Sc5Se2 (#15), face: (1 1 0) / DFT (r2SCAN) / proportion of the equilibrium crystal habit covered by {110} faces: 14 %